With r²SCAN, we obtain for a Zn atom (bonded to 4 O; to 5 O without the defect; 2.41 Å from the defect) at an O vacancy holding one H (charge +1; as H on metal; the missing O was bonded to 1 In, 1 Ga and 2 Zn; nearest metals Ga at 2.0 Å, Zn at 2.2 Å, Zn at 2.4 Å, In at 3.0 Å and Ga at 3.1 Å) in amorphous-phase InGaZnO4 (remark: such values missed their lab check; a learned potential made the glass) a QCC C_Q for Zn-67 of 28.1 MHz and an electric-field-gradient (EFG) asymmetry η of 0.82.